DFT results

* amorphous InGaZnO4 quenched at 3 K/ps, O atom (bonded to 1 In and 2 Ga; 2.52 Å from the defect) at interstitial H (charge -1; as H on metal; nearest metals Zn at 1.8 Å, In at 2.0 Å, In at 2.4 Å, Ga at 2.7 Å and Ga at 2.7 Å): LAK on r2SCAN geometries (remark: such values missed their lab check; a learned potential made the glass; usually not the lowest form at this charge) nuclear quadrupole coupling constant C_Q of ¹⁷O 3.51 MHz